According to WC, monoclinic AuRbS2Se (C2/c, no. 15) has a conduction-band effective mass of 0.57 m_0.
At the rev-vdW-DF2 level, monoclinic MoReS6Ta (Cm, no. 8) shows a conduction-band effective mass of 0.95 m_0.
According to rVV10, a 2D slab of monoclinic Br4CrLi (P2/m, no. 10) (thickness 1 layer) has a conduction-band effective mass of 1.14 m_0.
At the PBEsol level, triclinic Hf3O12Y4 (P-1, no. 2) (remark: doubtful) shows a conduction-band effective mass of 1.61 m_0.
At the PBEsol level, CaTa2O6 (C2/m) shows a conduction-band effective mass of 1.18 m_0.
According to rVV10, a 2D slab of monoclinic ordered PtS0.5SeTe0.5 (P2_1, no. 4) (3 layers thick) has a conduction-band effective mass of 0.69 m_0.
According to LDA, orthorhombic Br5CsMgRb2 (Immm, no. 71) has a conduction-band effective mass of 0.34 m_0.
According to MS1, Sn2HgO2Cl2 (C2/m) has a conduction-band effective mass of 0.72 m_0.
At the PBEsol level, tetragonal ordered YCd0.5Mg0.5AsO (P-4m2, no. 115) shows a conduction-band effective mass of 1.41 m_0.
According to GLLB-SC, rhombohedral Bi2S2Te (R3m, no. 160) has a conduction-band effective mass of 0.23 m_0.
According to PBEsol, monoclinic ClF2GeRb (P2_1/m, no. 11) (remark: doubtful) has a conduction-band effective mass of 1.41 m_0.
At the LDA level, Li2BaCaP2 (P-3m1) shows a conduction-band effective mass of 0.46 m_0.
At the r²SCAN level, Pb5HgSe6 (C2/m) shows a conduction-band effective mass of 0.18 m_0.
According to optB88-vdW, monoclinic ordered Ba0.75Sr0.25PdTe (C2, no. 5) has a conduction-band effective mass of 0.20 m_0.
According to HSE06+D3(BJ), monoclinic ordered AtBr0.5Cl2.5 (Cm, no. 8) (remark: doubtful: it relaxed to a cell whose proportions differ from the given one's by over 8%) has a conduction-band effective mass of 0.96 m_0.
At the r²SCAN level, rhombohedral ordered Si0.125Ge0.875N2 (R-3, no. 148) (remark: doubtful) shows a conduction-band effective mass of 0.53 m_0.
At the HISS level, monoclinic ordered In0.4Al0.6P0.8Sb0.2 (Cm, no. 8) shows a conduction-band effective mass of 0.32 m_0.
At the r²SCAN+SOC level, orthorhombic Cs2SiZn (Cmcm, no. 63) (remark: doubtful) shows a conduction-band effective mass of 0.50 m_0.
According to PBEsol, monoclinic ordered Cd0.125Hg0.125Zn0.75Te0.125Se0.875 (Cm, no. 8) has a conduction-band effective mass of 0.06 m_0.
At the rVV10 level, a 2D slab of trigonal S5SeSn3 (P31m, no. 157) (2 layers thick) shows a conduction-band effective mass of 0.40 m_0.
At the WC level, CdZnSe2 (Pmn21) shows a conduction-band effective mass of 0.07 m_0.
At the r²SCAN level, orthorhombic Ge5PbSe5SnTe2 (Imm2, no. 44) (remark: doubtful: the gap is so narrow that the bands may be inverted) shows a conduction-band effective mass of 0.17 m_0.
According to r²SCAN, BaCa3Zr2Ti2O12 (R3m) has a conduction-band effective mass of 1.11 m_0.
At the TASK level, monoclinic BiSeI (bismuth selenoiodide) (P2_1/m, no. 11) shows a conduction-band effective mass of 0.33 m_0.